Simulation summary

r²SCAN+rVV10 predicts that the (1110) surface of Hg2Cd3SeS4 in I-4m2 (ending in Hg2Cd3SeS4 over Hg2Cd3SeS4, from the bulk band edges) has a VBM depth below vacuum of 5.84 eV. HSE06 hybrid DFT predicts that the (10-10) surface of CdS in P63mc (ending in half a plane of Cd2S2 over CdS, from the bulk band edges) has a VBM depth below vacuum of 6.83 eV. Experimentally, CdS (phase not stated) has an ionisation energy of 7.26 eV (photothreshold).